Calculated properties

Within r2SCAN molecular dynamics, the recoil ejection of HfF2 from the surface of HfO2(-111) in its monoclinic phase, terminated by 2.3 terminal and 2.3 bridging OH per square nanometre, with OH then replaced by F at a density of 3.1 per square nanometre (E_kick = 17.37 eV away from the surface along its normal, on HfF2 as a whole incl. bridging ligands, single run, 5 Hf-O and 1 F-Hf anchoring bonds, Hf 1.85 Å below the topmost atom, 1.31 nm² cell, 0 K, fragment tracked as kicked atoms with attached ligands, dissociated ones removed) (remark: may be off, as the trajectory didn't conserve energy well) is found to have a F_restore on the departing fragment, t = 13.3 fs of 5.48 eV/Å, a F_restore on the departing fragment, t = 28.3 fs of 5.82 eV/Å, a F_restore on the departing fragment, t = 43.3 fs of 5.40 eV/Å, a F_restore on the departing fragment, t = 61.3 fs of 6.79 eV/Å, a F_restore on the departing fragment, t = 85.3 fs of 5.46 eV/Å and a F_restore on the departing fragment, t = 116.8 fs of 3.82 eV/Å.
A Ga atom (bonded to 5 O; to 4 O without the defect; 3.89 Å from the defect) at an O vacancy (charge +2; the missing O was bonded to 3 Ga; nearest metals Ga at 2.4 Å, Ga at 2.7 Å, Ga at 2.8 Å, Ga at 3.0 Å and Ga at 3.0 Å) in amorphous Ga2O3 was studied in HSE06 on r2SCAN geometries (remark: such values missed their lab check; a learned potential made the glass), where its ⁷¹Ga quadrupole coupling constant (C_Q) equals 14.9 MHz.
An O atom (bonded to 3 Hf at 1.98 to 2.13 Å; 3.4 Å from the defect's centre; 4.3 Å into the monoclinic HfO2(001) from the electrode's outer plane) at Nb on Hf's site (2.2 Å into the monoclinic HfO2(001) from the electrode's outer plane) in a stack of m-phase HfO2(001) contacted on both sides by Ti3AlC(001) was studied in r2SCAN ΔSCF (remark: atoms' shifts narrowly missed their lab check; one small model of the interface; the stack's own moments are left out; the oxide's binding energies are probably too high), where its O 1s core-electron binding energy (CEBE) from the Fermi level, with one-line calibration to experiment equals 531.13 eV.
Zr_Al-F_O in alpha-alumina (space group R-3c) (charge -1, spin 1/2, about C1 symmetry, nucleus: O with 4 Al at 1.88 to 1.98 Å, 3.3 Å from the atom with the most spin) was studied in r2SCAN on HSE06 geometries, where its ¹⁷O quadrupolar coupling constant C_Q equals 2.21 MHz and its net spin within the atom's Voronoi cell equals 0.060 electrons.
Mo(PF3)6* → Mo(PF3)5* + PF3* on Mo(110) precovered with 3.4 I atoms/nm² (A = 1.75 nm²) was studied in rev-vdW-DF2 (remark: this method missed its lab check on clean surfaces' barriers; a ligand is bound by another atom than usual; the barrier may be too high, as the path starts above the reactants' lowest state; only an estimate, as no saddle converged), where its E_TS − E_IS, with the adsorbed reactant as initial state equals 1.88 eV.
A self-supporting film (orientation (100), thickness 1.28 nm) of NiSi (nickel monosilicide) (space group Pnma) (slab of 20 atomic layers cleaved to leave Si 0.87 Å above the underlying Ni plane on each face, upper face carrying an ordered array of 5.4 F adatoms per nm²) was studied in RPBE on rescaled r2SCAN geometries (remark: not checked against measurements), where its fluorine adsorption energy ΔE_ads per adatom (referenced to ½ F2, negative if favorable, without zero-point correction) equals -3.99 eV.
Within HSE06 hybrid DFT, Cu_Al in rhombohedral lanthanum aluminate (space group R-3c) (μ_tot(q = -1) = 1 μB, μ_tot(q = -2) = 0 μB) (remark: from an extrapolated curve; such barriers missed their lab check, and real ones can be far lower) is found to have a classical barrier to hole trapping by the defect in charge state -2, from configuration-coordinate curves of 2.24 eV.
Within HSE06-D3(BJ)//r2SCAN+rVV10, the reaction O-SiMe(NMe2)2* + H2O → O-SiMe(NMe2)(OH)* + HNMe2 (co-reactant's ligand exchange; following O-H* + SiMe(NMe2)3 → O-SiMe(NMe2)2* + HNMe2; the grafted Si is bonded to one O of the surface) on low-cristobalite SiO2(101) carrying 4.9 single (Q³) SiOH groups per 100 Å² (simulation cell of area 1.63 nm²) (remark: r2SCAN+rVV10 missed its lab check on barriers; a higher saddle may lie on the way) is found to have an activation energy E_a measured from the adsorbed state of 1.01 eV, a relative energy of the TS (separated reactants = 0) of 0.26 eV and a reverse energy barrier starting from an intermediate of 0.08 eV.
Within RPBE on r2SCAN geometries, K substituting for Ta in amorphous Ta50Si20N30 (averaged over the different sites) (remark: not checked against measurements; a learned potential made the glass; some hops end in hardly any well; only 1 site gave a value; sites were chosen for an easy hop of the host's atom) is found to have a barrier to jump into a neighbouring Ta vacancy of 0.83 eV and a relative activation energy for vacancy hopping vs Ta (barrier difference less binding) of -1.79 eV.
A C atom (in C2H6Al; bonded to 3 H and Al; C-Al 1.95 Å) of the adsorbed product of the step AlMe3 → AlMe2* + Me* on clean InP(110) (areal coverage of 0.68 per square nanometer) was studied in PBEsol ΔSCF on r2SCAN+rVV10 geometries (remark: its lab check passed, but had no case like this; the product may have lower forms), where its C 1s core-level binding energy (CLBE, from the surface's pre-adsorption vacuum level, aligned to one measured peak) equals 288.35 eV.
An O atom (bonded to 2 In and 1 Ga at 1.85 to 2.19 Å) in amorphous multicomponent oxide with In, Ga and Zn cations in a mole ratio of 2:3:1 (defect-free, melt-quenched sample 3) was studied in r2SCAN meta-GGA (remark: such values missed their lab check; a learned potential made the glass), where its oxygen-17 quadrupolar coupling C_Q equals 5.84 MHz and its quadrupolar asymmetry equals 0.53.
polar orthorhombic (Pca21) Hf0.5Zr0.5O2 with La on 12.5% of the cation sites and Mo on 6.25% of the cation sites (stress-free, one quasi-random Hf13Zr13La4Mo2O64 cell, uniform polarization reversal with oxygen crossing the cation planes, through Pbcm) was studied in HSE06 on r2SCAN+rVV10 geometries (remark: not checked against measurements), where its ferroelectric switching barrier equals 187.8 meV per formula unit.
SiCl2N(CH3)2* dissociation to SiClN(CH3)2* + Cl* over Si-terminated HfSi(210) (lattice constants b < c < a) was studied in r2SCAN+rVV10//rev-vdW-DF2 (remark: not checked against measurements), where its energy of reaction with all species adsorbed separately equals -0.42 eV.
F_i in MoP (molybdenum phosphide) (space group P-6m2) (energetically preferred site, F with 3 Mo and 6 P neighbors) was studied in r2SCAN meta-GGA, where its lowest of the three local vibrational mode energies of F (host atoms fixed) equals 36 meV, its ħω_2 of F in the frozen host (ω_1 ≤ ω_2 ≤ ω_3) equals 65 meV and its highest F vibrational frequency ħω in the rigid-lattice approximation equals 65 meV.
Within r2SCAN ΔSCF, Hf_Al-C_N in wurtzite aluminum nitride (space group P63mc) (charge 0, atom: Al with 3 N at 1.90 to 1.91 Å and 1 C at 1.92 Å, 1.9 Å from the defect) (remark: such values missed their lab check, which had only other elements) is found to have an Al 2p binding energy shift with respect to the pristine bulk of -0.60 eV, an Al 2p BE shift due to initial-state effects, relative to the perfect lattice of -0.44 eV and a final-state contribution to the Al 2p core-level shift relative to the perfect crystal of -0.16 eV.
Within binary-encounter-Bethe (BEB) theory on G0W0 levels//ωB97X-D3(BJ), gaseous RuO2Br2 (name: dibromodioxoruthenium) (remark: not checked against measurements) is found to have a ⟨σ_ion v⟩ for Maxwellian electrons at kT_e = 2 eV of 3.6e-16 m³/s, a ⟨σ_ion v⟩ for Maxwellian electrons at kT_e = 3 eV of 3.2e-15 m³/s, a ⟨σ_ion v⟩ for Maxwellian electrons at kT_e = 5 eV of 2.1e-14 m³/s and a ⟨σ_ion v⟩ for Maxwellian electrons at kT_e = 10 eV of 1.1e-13 m³/s.
An O atom (bonded to 3 In and 1 Ga; to 2 In and 1 Ga without the defect; 3.87 Å from the defect) at an O vacancy holding one H (charge -1; as H on metal; the missing O was bonded to 1 In, 1 Ga and 1 Zn; nearest metals Zn at 1.7 Å, In at 1.9 Å, Ga at 2.3 Å, Ga at 2.6 Å and Ga at 3.1 Å) in amorphous InGaZnO4 was studied in r2SCAN meta-GGA (remark: not checked against measurements; a learned potential made the glass; it may ionize in a larger cell; metals trap two of the electrons, and in HSE06 such forms are almost never as stable as charge +1; without the cell's charged background, about 0.2 eV higher per unit of positive charge; with the core hole its sign may differ), where its initial-state O 1s core-level binding energy shift relative to the O average in the defect-free film equals 0.16 eV and its initial-state chemical shift of the O 1s XPS binding energy from the same atom's defect-free value equals -0.04 eV.
Within r2SCAN meta-GGA, interstitial He in TaN (space group P-62m) (most stable site, He next to 4 Ta and 6 N, He taken from He gas) (remark: not checked against measurements) is found to have a solution energy without ZPE correction of 4.95 eV and a dissolution energy including zero-point vibrational energy of 5.04 eV.
the reaction of adsorbed PtF with adsorbed H to give adsorbed Pt and adsorbed HF on the (111) surface of platinum was studied in rev-vdW-DF2 (remark: the saddle is only one stage's, and another may be higher; DFT didn't follow the whole path), where its Pt-F separation at the saddle point for the dissociating bond equals 2.07 Å, its r(F···H) of the newly forming bond in the transition structure equals 1.43 Å, its absolute value of the transition-state imaginary frequency, frozen slab equals 372 cm^-1, its net Bader charge of the adsorbate at the transition state equals 0.00 e and its ZPE(TS) − ZPE(reactant state) equals -0.01 eV.
the gas-phase reaction SiHCl2N(CH3)2 + HCl → SiCl3N(CH3)2 + H2 was studied in CCSD(T)//ωB97X-D3(BJ) (remark: the same calculation in ωB97M-V missed its lab check on activation energies), where its ΔH‡ (298 K, singlet path, vs. separated reactants) equals 159.1 kJ mol⁻¹.
Within r2SCAN meta-GGA, S substituted at Cu sites of the θ-CuAl2(001)/TiN(001) coincidence interface, Al-terminated on the θ-CuAl2 side (solute coverage 1 atom per 0.72 nm², 1:4 coincidence cell, 0° rotation, TiN strained 0.3% and 0.3%) (remark: not checked against measurements; an idealized interface, with no sites tried inside the TiN) is found to have a free-surface segregation energy from its most stable form, off the lattice sites beside an empty Cu site, in bulk CuAl2 (negative if bound) (solute on the TiN fracture surface) of -1.05 eV.
(In, F) co-doped anatase TiO2 (1 In_Ti + 1 F_O in 16 f.u.) (most stable configuration found, fully relaxed cell, orthorhombic Pmm2) was studied in r2SCAN+rVV10 (remark: not checked against measurements), where its shortest lattice parameter equals 3.786 Å, its second-largest lattice parameter equals 3.787 Å, its longest lattice parameter equals 9.692 Å, its V_cell/Z equals 34.74 Å3 and its maximum atomic offset with respect to the ideal structure equals 0.41 Å.
An O atom (neighbours Zn at 1.94 Å (which has 5 O), In at 2.08 Å (6 O), In at 2.08 Å (5 O); 3.18 Å from the defect) at an O vacancy holding one H (charge -1; as H on metal; the missing O was bonded to 3 Zn; nearest metals Zn at 1.7 Å, Zn at 1.7 Å, Zn at 2.8 Å, Zn at 3.1 Å and In at 3.1 Å) in a-In-Zn-O (cation ratio In:Zn = 1:2) was studied in r2SCAN meta-GGA (remark: such values missed their lab check; a learned potential made the glass; it may ionize in a larger cell; metals trap two of the electrons, and in HSE06 such forms are almost never as stable as charge +1; includes a lasting rearrangement of the glass), where its oxygen-17 quadrupolar coupling C_Q equals 4.57 MHz and its quadrupolar asymmetry equals 0.40.
Within r2SCAN meta-GGA, an In atom (bonded to 5 O; to 6 O without the defect; 2.62 Å from the defect) at an O vacancy holding one H (charge -1; as H on metal; the missing O was bonded to 3 In and 1 Ga; nearest metals Ga at 1.9 Å, In at 2.4 Å, In at 2.6 Å, In at 2.7 Å and In at 3.1 Å) in a-In-Ga-O (cation ratio In:Ga = 1:1) (remark: such values missed their lab check, which had only other elements; a learned potential made the glass; it may ionize in a larger cell; metals trap two of the electrons, and in HSE06 such forms are almost never as stable as charge +1; includes a lasting rearrangement of the glass) is found to have a ¹¹⁵In quadrupolar coupling constant C_Q of 219 MHz and a quadrupolar asymmetry of 0.66.
Pt at the coincidence interface of Mo(110) with β-Si3N4(0001) (substituting for Mo 1.1 Å from the interface plane, one solute atom per 1.05 nm², matched at 15:2 surface cells, rotated by 19.5°, Si3N4 strained by 3.6% and 1.5%) was studied in r2SCAN meta-GGA (remark: not checked against measurements; an idealized interface, with no sites tried inside the Si3N4), where its solute segregation energy, referenced to a substitutional site in bulk Mo (negative values favour segregation) equals -1.40 eV.
Within r2SCAN+rVV10, a short-circuited TaN(111)/Hf0.5Zr0.5O2(001)/TaN(111) capacitor with a polar Pca2_1 film and Ta-terminated electrodes (8 cation planes thick, ordered alloy, rock-salt TaN strained to fit the film, abrupt single-domain model, polarization counted from cubic fluorite, with 1/2 O removed and 1/2 F added for each outermost cation at its top interface, polarized toward the top interface, at the interface that the polarization points away from) (remark: not checked against measurements; an electrode reconstructed) is found to have an interlayer spacing between the last cation layer of the film and the first electrode layer of 2.84 Å, an electrode rumpling (first atomic layer) of 0.15 Å, a Bader charge summed over the near half of the electrode, per interface area of 5.01 e/nm², an average Bader charge per O atom in the film's outermost O layer of -1.36 e and a largest outward offset of the film's O from its terminal cation layer of 1.66 Å.
the reaction Ir(hfac)(CO)2* → Ir(CF3C(O)CC(CF3)O)(CO)2* + H* on Ir(211) precovered with 5.5 H per nm² (1.82 nm² cell, hfac: hexafluoroacetylacetonate) was studied in RPBE//rev-vdW-DF2, where its E_TS − E_IS, with the adsorbed reactant as initial state equals 1.49 eV, its transition-state energy relative to the gas-phase reactant equals 1.29 eV and its ΔE_a,app (covered − clean), with gas-phase reference states equals 1.24 eV.
layer of O adatoms on the (100) surface of Rh (A = 1.16 nm²) was studied in RPBE//rev-vdW-DF2, where its integral formation energy per adsorbate at 0.9 nm⁻², referred to gaseous O2 equals -1.68 eV and its integral formation energy per adsorbate at 2.6 nm⁻², referred to gaseous O2 equals -1.69 eV.
The recoil ejection of F from the surface of Si(110) with one Si-H bond per outermost atom, of which 9.6 per nm² are converted to Si-F (1.25 nm² slab at 0 K, F launched along the outward normal from 0.05 Å below the top atom, 1 bond to substrate Si) was studied in r2SCAN meta-GGA (remark: on a coarse k-mesh that may miss the band edges), where its calculated bandgap (E_g) of the slab model before recoil momentum is imparted equals 2.04 eV.
Within binary-encounter-Bethe (BEB) theory on G0W0 levels//ωB97X-D3(BJ), gaseous CaS (name: calcium monosulfide) (remark: not checked against measurements) is found to have a total electron impact ionisation cross-section at 50 eV of 13.6 Å², a total electron impact ionisation cross-section at 70 eV of 12.5 Å², a total electron impact ionisation cross-section at 100 eV of 10.8 Å², a total electron impact ionisation cross-section at 200 eV of 7.32 Å², a total electron impact ionisation cross-section at 500 eV of 3.81 Å² and a total electron impact ionisation cross-section at 1000 eV of 2.20 Å².
Within ωB97M-V//ωB97X-D3(BJ), the gas-phase dissociative ionization e⁻ + AsMe2(OtBu) → AsMe(OtBu) + CH3⁺ + 2 e⁻ (remark: not checked against measurements) is found to have a thermochemical onset at 0 K of 12.42 eV.
Within HSE06 hybrid DFT, a near-interface oxygen vacancy at Al2O3/4H-SiC(0001) (0.5 Å into the amorphous Al2O3 from interface 2, the C face, (000-1), of 4H-SiC against Al2O3, total charge +1, reaction: H in the O vacancy → the vacancy + H on a nearby anion) (remark: one path at one site in one model; the products have a lower arrangement; not checked against measurements) is found to have a reverse reaction barrier of 0.51 eV.